Calculated properties

| Compound | Symmetry | Method | Result |
|---|---|---|---|
| ordered AlAs0.25Sb0.75 | I-42m, No. 121 | GGA-PBEsol | crystal density 4.122 g/cm3; ⟨d_NN⟩ 2.554 Å; lattice parameter a 6.048 Å; mean distance d_avg of the 4 nearest atoms from the Al site 2.619 Å |
| ordered Sr0.5Ca0.5Br | R-3m, No. 166 | r2SCAN meta-GGA | crystal density 2.938 g/cm3; ⟨d_NN⟩ 3.082 Å; lattice parameter a 4.381 Å; c-axis lattice parameter 29.33 Å; mean distance d_avg of the 4 nearest atoms from the Br site 3.082 Å |
| Sr2PdO4 | Cmmm, No. 65 | HSE06 hybrid DFT | crystal density 4.971 g/cm3; ⟨d_NN⟩ 2.168 Å; lattice parameter a 7.354 Å; unit cell dimension b 9.585 Å; c-axis lattice parameter 3.276 Å; mean distance d_avg of the 6 nearest atoms from the Sr site 2.481 Å |
| V3GeS8 | Immm | r2SCAN meta-GGA | crystal density 3.595 g/cm3; ⟨d_NN⟩ 2.327 Å; lattice parameter a 6.966 Å; unit cell dimension b 7.920 Å; c-axis lattice parameter 8.070 Å; mean interatomic distance between vanadium and its 6 nearest neighbouring atoms 2.359 Å |
| Sc2InYN4 | R-3m, No. 166 | r2SCAN meta-GGA | crystal density 5.781 g/cm3; ⟨d_NN⟩ 2.302 Å; lattice parameter a 3.299 Å; c-axis lattice parameter 31.97 Å; mean distance d_avg of the 6 nearest atoms from the Y site 2.388 Å |
| Pb2AlNbO6 | Fm-3m | HSE06 hybrid DFT | crystal density 8.725 g/cm3; ⟨d_NN⟩ 2.104 Å; lattice parameter a 7.829 Å; mean distance d_avg of the 12 nearest atoms from the Pb site 2.768 Å |
| PbCdSTe | P3m1, No. 156 | r2SCAN meta-GGA | crystal density 5.806 g/cm3; ⟨d_NN⟩ 2.773 Å; lattice parameter a 4.265 Å; c-axis lattice parameter 8.703 Å; mean distance d_avg of the 4 nearest atoms from the Pb site 3.096 Å |
| NbPt2SSe5 | P3m1, No. 156 | r2SCAN+rVV10 | crystal density 7.768 g/cm3; ⟨d_NN⟩ 2.519 Å; lattice parameter a 3.617 Å; c-axis lattice parameter 17.17 Å; mean distance d_avg of the 6 nearest atoms from the Nb site 2.626 Å |